compound  case  method  remark  lower limit of log10 of the uptake rate on oxidised Cu over that on SiO2 (150 °C)  upper limit of log10 of the uptake rate on oxidised Cu over that on SiO2 (150 °C)
Cu2O(100) representing native copper oxide (bridging OH density 5.6 nm⁻²) versus a-SiO2 (OH density 4.1 nm⁻²)  initial uptake of bis(acetylacetonato)dicarbonylruthenium with no inhibitor, precursor gas at 10 Pa  transition-state theory on r2SCAN+rVV10 (no better than guessing on published processes)  this method missed its lab check on sticking probabilities; first steps on ideal surfaces, not a film's selectivity; one patch of a glass that a learned potential made; the limits are for a further step that takes 1 s or no time; the slab has a lower form; this approach missed its lab check on selectivity; uptake on SiO2 is rough; uptake on oxidised Cu is rough  -3.5  1.6